Calculations on V_As with 2 H added near the interface of Al₂O₃ on Ga-terminated GaAs(001) (1.7 Å deep in GaAs, from interface 1 at its cation-terminated top (001) face bordering Al₂O₃) with r²SCAN (remark: one site in one model; one charge is only metastable; includes a wider rearrangement of the stack; the same calculation in HSE06 missed its lab check) yield a (-1/-2) charge transition level above the VBM of GaAs of 1.77 eV and a (-1/-3) charge transition level above the VBM of GaAs of 1.47 eV. Calculations on a Ga vacancy near the interface of a HfO₂ layer on a GaAs(110) substrate (distance 5.0 Å into GaAs from interface 2, (110) lower face of GaAs meeting HfO₂, site coordinated by 4 As) with HSE06 (remark: one site in one model; a metastable level; the defect moves or rebonds away from this site; this method missed its lab check) yield a (+3/+2) charge transition level above the VBM of GaAs of 0.22 eV, a trap depth below the GaAs conduction band edge, +3/+2 transition of 1.03 eV, a thermodynamic transition level ε(+3/+2) relative to the valence band maximum of amorphous HfO₂ of 3.38 eV, a separation between the amorphous HfO₂ conduction-band edge and the +3/+2 trap level, EC − Et of 2.17 eV, a (+1/0) charge transition level above the VBM of GaAs of 0.82 eV and a trap depth below the GaAs conduction band edge, +1/0 transition of 0.43 eV.